{"formula": "Ga2S2Te", "sg": "I4_1md", "case": "(001)-plane biaxial strain: -1.2%", "xc": "MACE-MPA-0+D3(BJ) (machine-learned potential)", "strain-induced change in total energy [meV per atom]": 1.634, "avg. in-plane stress (+ = tension) [GPa]": -0.866}
{"formula": "B1 InN", "case": "(001)-plane biaxial strain: +1.5%", "xc": "GGA-PBE", "strain-induced change in total energy [meV per atom]": 4.270, "avg. in-plane stress (+ = tension) [GPa]": 3.530}